With BEEF-vdW, we obtain for C2 Hf3 S2 Sc1 (space group P3m1, trigonal) an atomic volume of 15.1 Å³/atom. Calculations on Ta1 Ti2 W3 (space group P4/mmm, tetragonal) with LDA yield a density of electronic states g(E) within roughly 0.2 eV on either side of the Fermi level of 1.333 states/eV per atom.